DFT results

- hydrogen as an impurity at the Σ = 11 (332) symmetrical tilt boundary about [1-10] in b.c.c. molybdenum, interstitial site, solute coverage 1.07 atoms/nm²: r2SCAN meta-GGA minimum H–Mo separation 1.99 angstrom, hydrogen solute charge by Bader partitioning -0.48 e, normal expansion relative to the clean grain boundary 0.02 angstrom